First-principles data

Task: estimate the harmonic transition-state theory on RPBE//rev-vdW-DF2 result for CH₂C(CH)OH* dissociation to CH₂C(CH)O* + H* at the (111) surface of rhodium.
Answer: log10 of the forward rate constant in s⁻¹ at 200 °C 3.9, log10 of the forward rate constant in s⁻¹ at 300 °C 5.4, log10 of the forward rate constant in s⁻¹ at 400 °C 6.5 and log10 of the reverse rate constant in s⁻¹ at 300 °C, per site at unit coverages 7.1

Task: estimate the r2SCAN + Boltzmann transport with electron-phonon scattering result for orthorhombic Pd₂B (space group Pnnm) (c < a < b setting) (remark: this method missed its lab check on Hall coefficients for a constant mean free path; so anisotropic that a polycrystal's value can lie far from the mean).
Answer: ordinary low-field Hall coefficient R_H for B ∥ a at 295 K (negative for electrons) 1.49 ×10⁻¹⁰ m³/C, ordinary low-field Hall coefficient R_H for B ∥ b at 295 K (negative for electrons) -0.556 ×10⁻¹⁰ m³/C, normal Hall coefficient at 295 K in a weak magnetic field parallel to c (negative for n-type conduction) 0.875 ×10⁻¹⁰ m³/C, ordinary Hall effect (OHE) coefficient averaged over orientations at 295 K (weak field, negative for electrons) 0.603 ×10⁻¹⁰ m³/C and phonon-limited Hall mobility at 295 K from direction-averaged transport coefficients 5.5 cm2/V·s

Q: What does scalar-relativistic LDA give for the isolated neutral Rb–Pb diatomic system (lowest-energy state found, with respect to the isolated atoms) (remark: not checked against measurements; lacks spin-orbit coupling, which matters here)?
A: The interaction energy at a separation of 1.8 Å is 13.27 eV, the interaction energy at a separation of 2 Å is 6.265 eV, the interaction energy at a separation of 2.2 Å is 2.756 eV, the interaction energy at a separation of 2.4 Å is 0.871 eV, the interaction energy at a separation of 2.6 Å is -0.351 eV and the interaction energy at a separation of 2.8 Å is -1.010 eV.

Task: estimate the rev-vdW-DF2 result for an ordered monolayer of the thiol C11H24S (R-SH → RS* + ½ H2, R = undecyl) on clean Cu(100) (remark: not checked against measurements; without the metal adatoms that real thiolates bind; a small difference, which magnifies errors).
Answer: grafting energy per additional molecule between grafting densities of 3.94 and 4.51 nm⁻² (negative = favourable) -2.1 eV and grafting energy per additional molecule between grafting densities of 4.51 and 5.26 nm⁻² (negative = favourable) -2.4 eV